According to DFT-r2SCAN, the (001) surface plane of Cu3Ga in #59 has an adsorption energy of H by r2SCAN of -0.26 eV, an adsorption energy of S by r2SCAN of -1.06 eV and an adsorption energy of H less that of S by r2SCAN of 0.80 eV.

According to DFT-r2SCAN, the (0001) surface of Mg3Ni2 in P-3m1 (no spin) has a surface energy of 0.86 J/m².